compound  space group  theory  remark  energy of mixing ΔE_mix (reference states: BeZn₂SSe₂ and BeZn₂STe₂, both in space group Imm2) [meV atom⁻¹]
Be2Zn4S2Te3Se  C2  hybrid DFT (HSE06)  doubtful: it includes the strain energy of another functional's geometry  8.773